DFT results

Hf2ZrSnSe2S6 (space group Cm) was studied in rVV10, where its ΔE$_f$ equals -1.26 eV/atom.

Zr$_3$SSe$_5$ (space group P3m1, trigonal) was studied in r2SCAN+D3(BJ), where its ΔE$_f$ equals -1.63 eV/atom.